DFT results

## NbW3Si8 (P4/mmm), As substituting for Si (site 4 of 4), 1 in 32
r²SCAN results
substitution energy E_sub: 0.3 eV

## MnAu3Cu4 (Pmma), Fe substituting for Mn, 1 in 4
r²SCAN results
DOS within ~0.4 eV of EF: 0.351 states/eV per atom
spin polarisation of the electronic states near the Fermi level: -19.91 %
total spin magnetic moment of the cell: 16.3 μB
largest local spin magnetic moment μ_spin: 4.216 μB